[DFT (r2SCAN)] HfZr2NbTi4Si8 [Pmm2] (remark: doubtful: it includes the strain energy of another functional's geometry): alloy formation enthalpy from the Pmm2 parent compounds Zr3NbTi4Si8 and Hf3NbTi4Si8 = 1.493 meV atom⁻¹
[DFT (r2SCAN)] Ta2V3CN4 [I4/mmm], (110) surface, 6.3 Å film: calculated E_g = 0.00 eV
[PET-OMAD-S+D3(BJ) (machine-learned potential)] PbHgSeTe [P63mc]: atomic volume = 32.2 Å^3/atom
[PET-OMat-S (machine-learned potential)] rhombohedral Y2PtNiBi2 [R3m, no. 160], Co-on-Ni substitution, 1 out of 4: substitution energy = 0.68 eV
[DFT (PBEsol)] cuprostibite (dicopper antimonide), (100) slab, t_film = 8.1 Å: N(E) within ~0.2 eV of E_F = 0.387 states/eV per atom
[LAK] rhombohedral BiSbSeTe2 [R3m, no. 160], two-dimensional structure, 1-layer slab (remark: doubtful: it includes the strain energy of another functional's geometry): formation energy = -0.13 eV/atom
[DFT (r2SCAN)] rhombohedral ordered Zr0.5Ti0.5N [R-3m, no. 166], neutral missing Ti atom, 32-site supercell: N(E) within ~0.4 eV of E_F = 0.309 states/eV per atom
[DFT (PBE)] monoclinic ordered Ba0.5Sr0.5TiO3 [Cm, no. 8] (remark: doubtful: it includes the strain energy of another functional's geometry): formation energy = -3.09 eV/atom